{"formula": "Nb₂Pd", "sg": "I4/mmm, no. 139", "xc": "r²SCAN", "mean absorption cross section per unit volume of a small sphere in water at wavelengths from 700 to 1350 nm [μm² per μm³]": 3.5, "mean absorption cross section per unit volume of a small sphere in water at wavelengths from 400 to 700 nm [μm² per μm³]": 12.0}